| crystal | symmetry | system | theory | optimised power factor S²σ for hole doping (directional mean, model calibrated on full matrix elements) [μW/(cm K²)] |
|---|---|---|---|---|
| LiAl3SiAs2 | P3m1 | carriers: holes | a model fitted to full electron-phonon transport (PBEsol, on bands fitted to HSE06's, with spin-orbit coupling) | 13 |